Q: What does optB88-vdW//r2SCAN+rVV10 give for the reaction [C6H17N2Si]* + HfCpCl3 → Cl* + [C6H17N2Si]Hf(C5H5)Cl2* (HfCpCl3 = trichloro(cyclopentadienyl)hafnium) at a full inhibitor layer of bis(dimethylamino)dimethylsilane (bound by SiMe2(NMe2)2 → SiC6H17N2* + ½ H2; 1.9 per nm²) on clean Ru(0001) (1.57 nm² cell) (remark: not checked against measurements)?
A: The reaction energy to the adsorbed products, relative to the separated reactants is -0.51 eV.